Calculated properties

AgZrSe2 (P-3m1) by HSE06 => elastic Debye temperature 225.5 K